Q: What does LDA (SIESTA, on a learned potential's structure, single-ζ) give for a Σ5(310) GB in Mo with interstitial C at site 1?
A: The specific GB resistivity γ is 1.525 fΩ m².

Task: estimate the PET-MAD (a learned potential, unrelaxed) result for the gallium dopant occupying germanium site 3 in atomic plane 3, surrounded by 1 Ti, 1 Ge and 2 Si atoms, in sample 3 of the interface between Si0.5Ge0.5 and amorphous Ti0.62(Si,Ge)0.38.
Answer: segregation energy relative to the bulk 0.175 eV

Q: What does PET-MAD (a learned potential, unrelaxed) give for S substituting for Ge in atomic layer 2 of the interface between amorphous Ti0.50Ge0.50 and Ge (site 3, coordinated by 1 Ti and 4 Ge, sample 2)?
A: The segregation energy relative to the bulk is -1.03 eV.

Q: What does PET-MAD (a learned potential) give for Si hopping along O-Si⁴⁺-O at a Si(001)/SiO2 interface, model A (around 4: Si-O-Si 126° and 162°) at -5.0% strain?
A: The formation energy (reference: atom in c-Si) is 3.38 eV and the E_final − E_initial for the jump is 1.43 eV.

Task: estimate the HSE06 (Psi4) result for H3Si–OH bond insertion by SiHF.
Answer: E_bind of the complex 50.16 kJ/mol, ΔE‡ for insertion -31.26 kJ/mol and E(products) − E(reactants) -218.84 kJ/mol

Q: What does BEEF-vdW (VASP) give for a +0.5%-strained iron (110) surface with adsorbed O atoms?
A: The adsorption energy E_ads of O at 1/4 monolayer is -3.18 eV, the adsorption energy of oxygen on increasing the coverage from 1/4 to 1/2 ML is -2.17 eV, the E_ads(O) from 1/2 to 1 ML is -1.30 eV, the ΔWF at 1/4 ML coverage is 0.59 eV and the perpendicular O vibrational frequency at 1/4 ML is 457 1/cm.

Task: estimate the r²SCAN (our DFT code, on a learned potential's structure, mesh ang: 32) result for a (10-13) grain boundary in ruthenium doped substitutionally with sulfur at the site of small local atomic volume.
Answer: segregation energy normalized by the number of defects -0.937 eV and GB energy 0.156 J/m²

Task: estimate the PET-MAD (a learned potential) result for oxygen on a monolayer of Rh on Os(0001) at +1.6% strain.
Answer: adsorption energy E_ads of O at 1/4 monolayer -2.83 eV, adsorption energy of oxygen on increasing the coverage from 1/4 to 1/2 ML -2.36 eV, E_ads(O) from 1/2 to 1 ML -1.47 eV and perpendicular O vibrational frequency at 1/4 ML 446 1/cm

Task: estimate the DFT (r2SCAN) result for the W Σ17(530) GB with interstitial S at site 1 and substitutional Cl at the small-volume site.
Answer: segregation energy normalized by the number of defects -3.14 eV, GB energy -0.66 J/m² and GB excess volume 1.41 Å

Q: What does kinetic Monte Carlo on r²SCAN (our DFT code) give for oxygen on the Ru(0001)-supported Pd monolayer following 1 L O2 exposure at 450 K?
A: The surface coverage of O atoms is 0.00 ML.

Q: What does PET-MAD (a learned potential) give for O2 on a monolayer of Zn on Ru(0001) at -4.5% strain, bare?
A: The ΔE‡(O2 dissociation) is 0.00 eV and the ΔE for dissociative adsorption of O2 is -5.68 eV.

Q: What does PET-MAD (a learned potential) give for B diffusing in amorphous SiO2 by the O-Si⁴⁺-O pathway (model B, site 1, Si-O-Si bond angles of 117° and 130°)?
A: The E_final − E_initial for the jump is -0.622 eV and the E_mig is 1.12 eV.